Calculations on WOBr<sub>2</sub>_ads on tungsten (110) with rev-vdW-DF2 (remark: some starts fell apart, so it may be short-lived) yield a zero-point energy change on adsorption of 0.02 eV, a net Bader charge on the adsorbate of -1.41 e, a work function change on adsorption (one adsorbate per 1.14 nm²) of -0.21 eV and a highest harmonic wavenumber of the adsorbate of 480 cm-1.